Calculated properties

carobbiite (KF), +2.4% isotropic strain within the (001) plane by r2SCAN → crystallographic density D$_x$ 2.470 g/cm^3, mean NN distance 2.636 Å, minimum first-shell distance around F 2.636 Å, maximum first-shell F–neighbour separation r$_{max}$ 2.722 Å, strain perpendicular to the (001) plane -0.825 % [observed: unstrained KF (cubic, Fm-3m): density 2.48 g/cm³ (298 K)]
GeS in R3m by PBEsol → crystallographic density D$_x$ 4.496 g/cm^3, mean NN distance 2.553 Å, lattice parameter a 3.759 Å, c-axis length 9.481 Å, avg. NN distance at the S site (6 neighbors) 2.691 Å [observed: GeS (amorphous): density 3.31 g/cm³]
SrHf$_2$W$_2$S$_6$ in P4/mmm by PBEsol → crystallographic density D$_x$ 7.874 g/cm^3, mean NN distance 2.505 Å, lattice parameter a 4.798 Å, c-axis length 9.204 Å, avg. NN distance at the Sr site (12 neighbors) 3.300 Å
GeO2 in Cc by PBE → crystallographic density D$_x$ 3.426 g/cm^3, mean NN distance 1.760 Å, lattice parameter a 5.197 Å, length of lattice vector b 9.034 Å, c-axis length 8.642 Å, lattice angle β of the conventional cell 91.36 degrees [observed: GeO2 (phase not stated): density 4.228 g/cm³ (given as specific gravity)]